- Be2IBr3 (space group Cm): r2SCAN+D3(BJ) energy of formation -1.20 eV per atom
- rock salt HfN (space group Fm-3m): SevenNet-l3i5 (machine-learned potential) energy of formation -1.79 eV per atom [experiment: formation enthalpy -1.91 eV/atom (B1, 298 K)]
- PbGeZn2O4 (space group P4mm), superlattice, 1/1 stacking: rev-vdW-DF2 energy of formation -1.14 eV per atom
- ZrWN2 (space group P-3m1), superlattice, 3/3 stacking: PBEsol energy of formation -0.91 eV per atom